Calculated properties

Within r²SCAN, the N_C defect (next to 3 Hf and 3 Ti) in HfTi3C2Se2 (P3m1, #156) (1/8 substitution) is found to have an a-axis lattice constant of 3.314 Å, a cell length c of 11.80 Å, a ⟨dNN⟩ (dopant site, 6-fold coordination) of 2.230 Å and a change in cell volume per atom of -0.303 %.
Hf2Ti2S5Se3 (P3m1, #156) was studied in r2SCAN+D3(BJ), where its a-axis lattice constant equals 3.575 Å and its cell length c equals 23.63 Å.
Within r²SCAN, the Zn_Sn defect (site 1 of 2) in TiPt12Sn3 (P4/mmm, #123) (1/6 substitution) is found to have an a-axis lattice constant of 3.981 Å, a cell length c of 15.95 Å, a ⟨dNN⟩ (dopant site, 12-fold coordination) of 2.796 Å and a change in cell volume per atom of -1.238 %.
Within r²SCAN, ordered Hf0.5Ti0.5W7 (Cmmm, #65) is found to have an a-axis lattice constant of 6.347 Å, a cell parameter along the b axis of 9.023 Å and a cell length c of 8.999 Å.
Within PBEsol, Cs4RbKAs2 (P-6m2, #187) is found to have an a-axis lattice constant of 5.966 Å, a cell length c of 11.28 Å, a mass density of 3.848 g/cc, an average nearest-neighbor distance ⟨dNN⟩ of 3.601 Å and a K–neighbour distance averaged over the 3 closest atoms of 3.445 Å.
Within PBEsol, the Zn_Ga defect (site 4 of 4) in CdGa4Bi4S (Cm, #8) (1/12 substitution) is found to have an a-axis lattice constant of 7.619 Å, a cell parameter along the b axis of 4.403 Å, a cell length c of 18.16 Å, a ⟨dNN⟩ (dopant site, 4-fold coordination) of 2.666 Å and a change in cell volume per atom of -0.729 %.
Within rVV10, TiBr2I (Cmcm) is found to have an a-axis lattice constant of 11.43 Å, a cell parameter along the b axis of 7.040 Å and a cell length c of 6.102 Å.
The La_Sr defect in SrZnF5 (C2/c, #15) (1/4 substitution) was studied in r²SCAN, where its a-axis lattice constant equals 9.303 Å, its cell parameter along the b axis equals 6.666 Å, its cell length c equals 7.914 Å, its ⟨dNN⟩ (dopant site, 7-fold coordination) equals 2.382 Å and its change in cell volume per atom equals 0.258 %.
Within r²SCAN, the P_O defect (4-fold site) in orthorhombic lanthanum titanium trioxide (1/24 substitution) is found to have an a-axis lattice constant of 5.568 Å, a cell parameter along the b axis of 8.178 Å, a cell length c of 5.558 Å, a ⟨dNN⟩ (dopant site, 2-fold coordination) of 2.264 Å and a change in cell volume per atom of 3.017 %.
Y3ScO6 (R-3, #148) was studied in r²SCAN, where its a-axis lattice constant equals 9.451 Å and its cell length c equals 10.97 Å.
The Se_Ru defect in B20 ruthenium monosilicide (1/16 substitution) was studied in r²SCAN, where its a-axis lattice constant equals 4.727 Å, its ⟨dNN⟩ (dopant site, 13-fold coordination) equals 2.779 Å and its change in cell volume per atom equals 1.350 %.
Ti3W2Zn (P4/mmm) was studied in r²SCAN, where its a-axis lattice constant equals 3.200 Å, its cell length c equals 9.280 Å, its mass density equals 10.08 g/cc, its average nearest-neighbor distance ⟨dNN⟩ equals 2.714 Å and its min. internuclear distance equals 2.687 Å.
Within r²SCAN, Hf3NbN4 (C2/c, #15) is found to have an a-axis lattice constant of 6.418 Å, a cell parameter along the b axis of 12.59 Å, a cell length c of 5.498 Å, a mass density of 12.53 g/cc, an average nearest-neighbor distance ⟨dNN⟩ of 2.223 Å and an angle β between the conventional lattice vectors a and c of 125.3 °.
Within r²SCAN, the O_S defect in Cu3AsS4 (I-42m, #121) (1/16 substitution) is found to have an a-axis lattice constant of 5.258 Å, a cell length c of 10.36 Å, a ⟨dNN⟩ (dopant site, 4-fold coordination) of 2.303 Å and a change in cell volume per atom of -1.239 %.
Within r²SCAN, La2Co2Si (R-3m, #166) is found to have an a-axis lattice constant of 3.925 Å and a cell length c of 26.17 Å.
The F_O defect (site 2 of 4) in lanthanum phosphate (P21/c, #14) (1/16 substitution) was studied in HSE06, where its a-axis lattice constant equals 6.639 Å, its cell parameter along the b axis equals 7.128 Å, its cell length c equals 8.460 Å, its mean distance between the dopant and the closest atom equals 1.590 Å and its change in cell volume per atom equals 2.452 %.
YLuF6 (Fm-3m, #225) was studied in r²SCAN, where its a-axis lattice constant equals 8.628 Å, its mass density equals 3.908 g/cc, its average nearest-neighbor distance ⟨dNN⟩ equals 2.144 Å and its F–neighbour distance averaged over the 2 closest atoms equals 2.157 Å.
Within r²SCAN, Sn substituting for Si in La2Fe2GeSi (P4mm) (1 in 4) is found to have an a-axis lattice constant of 4.184 Å, a cell length c of 7.157 Å, a ⟨dNN⟩ (dopant site, 4-fold coordination) of 2.584 Å and a change in cell volume per atom of 2.459 %.
Within r2SCAN+D3(BJ), ordered GaTe0.375Se0.625 (Pm, #6) is found to have an a-axis lattice constant of 6.720 Å, a cell parameter along the b axis of 3.884 Å and a cell length c of 16.41 Å.
HfZr5P6 (C2/m) was studied in r²SCAN, where its a-axis lattice constant equals 6.461 Å, its cell parameter along the b axis equals 11.20 Å and its cell length c equals 6.484 Å.
The W_Nb defect (site 2 of 2) in TaNb2N3 (Imm2, #44) (1/8 substitution) was studied in r²SCAN, where its a-axis lattice constant equals 2.940 Å, its cell parameter along the b axis equals 17.24 Å, its cell length c equals 5.094 Å, its ⟨dNN⟩ (dopant site, 6-fold coordination) equals 2.198 Å and its change in cell volume per atom equals -0.678 %.
Within r²SCAN, Sc2NbPt9 (P4/mmm) is found to have an a-axis lattice constant of 3.977 Å and a cell length c of 11.94 Å.
The Mg_Zn defect in Ni6Zn2N (P4/mmm, #123) (1/8 substitution) was studied in r²SCAN, where its a-axis lattice constant equals 3.693 Å, its cell length c equals 7.045 Å, its ⟨dNN⟩ (dopant site, 12-fold coordination) equals 2.611 Å and its change in cell volume per atom equals 0.611 %.
Fe substituting for Ir in SrIr2Zn (R-3m) (1 in 16) was studied in PBEsol, where its a-axis lattice constant equals 4.381 Å, its cell length c equals 16.08 Å, its ⟨dNN⟩ (dopant site, 7-fold coordination) equals 2.551 Å and its change in cell volume per atom equals -0.508 %.
Within r²SCAN, the Au_Ti defect in half-Heusler TiPtGe (1/8 substitution) is found to have an a-axis lattice constant of 5.979 Å, a ⟨dNN⟩ (dopant site, 4-fold coordination) of 2.676 Å and a change in cell volume per atom of 1.510 %.
Within r²SCAN, HfTa4Ir5 (P4/mmm, #123) is found to have an a-axis lattice constant of 2.900 Å, a cell length c of 19.11 Å, a mass density of 19.25 g/cc, an average nearest-neighbor distance ⟨dNN⟩ of 2.794 Å and a min. internuclear distance of 2.777 Å.
Within r²SCAN, the As_Si defect (site 2 of 6) in Ge4Si3 (Imm2, #44) (x_As = 16.7%) is found to have an a-axis lattice constant of 3.983 Å, a cell parameter along the b axis of 3.983 Å, a cell length c of 38.69 Å, a ⟨dNN⟩ (dopant site, 4-fold coordination) of 2.464 Å and a change in cell volume per atom of 1.721 %.
Within r²SCAN, the Al_Cd defect in ordered Cd0.5Zn0.5Te (R3m, #160) (1/7 substitution) is found to have an a-axis lattice constant of 4.453 Å, a cell length c of 22.18 Å, a ⟨dNN⟩ (dopant site, 4-fold coordination) of 2.654 Å and a change in cell volume per atom of -0.232 %.
The Tl_In defect (11-fold site) in Pt2In3 (P-3m1, #164) (1/18 substitution) was studied in r²SCAN, where its a-axis lattice constant equals 4.572 Å, its cell length c equals 5.583 Å, its ⟨dNN⟩ (dopant site, 11-fold coordination) equals 3.063 Å and its change in cell volume per atom equals 0.495 %.
P substituting for Si (site 2 of 3) in Ge3Si3C8 (R3m) (16.7% P) was studied in r²SCAN, where its a-axis lattice constant equals 3.095 Å, its cell length c equals 52.73 Å, its ⟨dNN⟩ (dopant site, 4-fold coordination) equals 1.846 Å and its change in cell volume per atom equals -0.325 %.
Within r²SCAN, the Pb_Sn defect in Mg3SnSe4 (I-42m, #121) (1/5 substitution) is found to have an a-axis lattice constant of 6.182 Å, a cell length c of 12.15 Å, a ⟨dNN⟩ (dopant site, 4-fold coordination) of 2.939 Å and a change in cell volume per atom of 0.192 %.
Within r²SCAN, Nb4AlSiC2 (P-6m2, #187) is found to have an a-axis lattice constant of 3.159 Å and a cell length c of 13.17 Å.